crystal & system & theory & remark & result \\
\hline
SiO$_2$ (amorphous, OH surface density 4.1/nm²) & etch step (*O)2SiF2 + COF2(g) → (*O)SiF3 + *OCOF (COF2 breaking the Si-O back bond; once the site has reacted with 1 HF), at the Si that starts bonded to F at 1.57, F at 1.58, O at 1.59 and O at 1.61 Å, whose 1.61 Å bond breaks, 1.45 nm² cell & HSE06-D3(BJ)//r²SCAN+rVV10 & not checked against measurements; one patch of a glass that a learned potential made; one site of one small amorphous model; the surface is metastable, as it has a lower form & adsorption energy before reaction (negative if bound) -0.53 eV; reaction energy (from the separated reactants to the product) -0.50 eV; reaction energy (from the separated reactants to the product, at the best site found) -0.78 eV \\
Si(100)-(2×1) passivated with one Cl per dimer atom (two per dimer) & etch step (*Si)2SiCl2 + HCl(g) → (*Si)SiCl3 + *SiH (HCl breaking the Si-Si back bond; once the site has reacted with 1 Cl2), 1.18 nm² cell & rev-vdW-DF2//r²SCAN+rVV10 & not checked against measurements; includes the strain of a crowded layer & adsorption energy before reaction (negative if bound) -0.16 eV; reaction energy (from the separated reactants to the product) -1.00 eV \\